First-principles data

With r2SCAN+rVV10, we obtain for Cu2MnSnTe3S (Cm) an electron effective mass along the b axis of 0.18 mₑ, an electron effective mass me* along the c direction of 0.18 mₑ and an effective electron mass along a* of 0.40 mₑ.

Calculations on FeRh7 (Fm-3m) with DFT (r2SCAN) yield a volume-specific absorption cross-section σ_abs/V of a small sphere in H₂O (400–700 nm) of 7.3 μm²/μm³ and a volume-specific absorption cross-section σ_abs/V of a small sphere in H₂O (700–1350 nm) of 1.6 μm²/μm³.